DD-RSH-CAM predicts that substitutional C on the N site (C_N) in h-BN [P63/mmc] (remark: this method missed its lab check on levels) has a full width at half maximum of the emission band at room temperature for electron capture at charge 0 of 0.66 eV. HSE06 gives substitutional Re on the Al site (Re_Al) in corundum (Al2O3) a PL band width W(300 K) for hole capture by the 0 state of 0.76 eV. HSE06 gives substitutional Mo on the Ti site (Mo_Ti) in cubic TiSrO3 [Pm-3m] (remark: a charge may not be stable) a PL band width W(300 K) for hole capture by the +1 state of 0.72 eV. HSE06 predicts that substitutional Cu on the Si site (Cu_Si) in tetragonal ordered Ge0.25Si0.75 [P-4m2] (an ordered alloy, on the 2g site with 2 Si + 2 Ge neighbours at a mean 2.38 Å) (remark: this method missed its lab check on levels) has a full width at half maximum of the emission band at room temperature for electron capture at charge 0 of 0.22 eV. DD-RSH-CAM predicts that Pt on Si's site in alpha-Si3N4 [P31c] (on the 6c site with 4 N neighbours at a mean 1.74 Å) has a PL band width W(300 K) for hole capture by the -2 state of 0.65 eV. DD-RSH-CAM gives substitutional Zr on the Al site (Zr_Al) in monoclinic ordered In0.125Al0.875N [Cm] (an ordered alloy, on the 4b site with 4 N neighbours at a mean 1.90 Å) (remark: this method missed its lab check on levels) a PL band width W(300 K) for hole capture by the 0 state of 0.63 eV. DD-RSH-CAM predicts that substitutional Mo on the Al site (Mo_Al) in cubic ordered Ga0.25Al0.75P [P-43m] (an ordered alloy) has a PL band width W(300 K) for hole capture by the 0 state of 0.28 eV. HSE06 gives interstitial K (K_i) in cubic Y2O3 [Ia-3] (remark: the carriers may be the host's own; a lower state may be missing; this method missed its lab check on levels) a PL band width W(300 K) for hole capture by the 0 state of 0.68 eV. HSE06 gives substitutional Ti on the Ga site (Ti_Ga) in CuAu-ordered Ga0.5Al0.5As (an ordered alloy) (remark: this method missed its lab check on levels) a full width at half maximum of the emission band at room temperature for electron capture at charge +1 of 0.22 eV. DD-RSH-CAM predicts that substitutional Sb on the Si site (Sb_Si) in zircon-type HfSiO4 (remark: a charge may not be stable; this method missed its lab check on levels) has a PL band width W(300 K) for hole capture by the 0 state of 0.88 eV. HSE06 predicts that substitutional Ta on the Al site (Ta_Al) in monoclinic Al3YN4 [Cm] (an ordered alloy, on the 2a site with 4 N neighbours at a mean 1.95 Å) has a PL band width W(300 K) for hole capture by the +1 state of 0.63 eV. HSE06 gives substitutional Zr on the Be site (Zr_Be) in bromellite (BeO) a PL band width W(300 K) for hole capture by the +1 state of 0.82 eV. HSE06 predicts that substitutional In on the Ge site (In_Ge) in rutile GeO2 [P42/mnm] (remark: not checked against measurements) has a full width at half maximum of the emission band at room temperature for electron capture at charge 0 of 0.71 eV. DD-RSH-CAM predicts that interstitial C (C_i) in zinc-blende AlP [F-43m] (remark: a lower state may be missing; this method missed its lab check on levels) has a full width at half maximum of the emission band at room temperature for electron capture at charge +1 of 0.39 eV. DD-RSH-CAM predicts that interstitial Na (Na_i) in monoclinic HfO2 [P21/c] (remark: a lower state may be missing; the carriers may be the host's own; this method missed its lab check on levels) has a PL band width W(300 K) for hole capture by the 0 state of 0.66 eV. DD-RSH-CAM gives substitutional Ru on the W site (Ru_W) in monoclinic WO3 [P21/c] a full width at half maximum of the emission band at room temperature for electron capture at charge 0 of 0.71 eV.